Within r2SCAN+rVV10, TaSe<sub>2</sub> in R-3m, rhombohedral is found to have an average Bader volume of Ta of 13.4 Å3 and an average Bader volume of Se of 27.1 Å3.